DFT results

Formula  Symmetry  Method  Remark  Result
MnCoNbSi2  No. 119  DFT (LDA)  not the ground state; doubtful  Voigt–Reuss–Hill shear modulus 73.75 GPa; Young's modulus (Voigt–Reuss–Hill average) 199.3 GPa; elastic stiffness c11 294.4 GPa; elastic stiffness c12 181.9 GPa; elastic stiffness c13 193.2 GPa; elastic stiffness c33 279.9 GPa
TlGaCl6  No. 5  rev-vdW-DF2  without LO-TO splitting  maximum zone-center phonon frequency (no LO-TO splitting) 272 cm^-1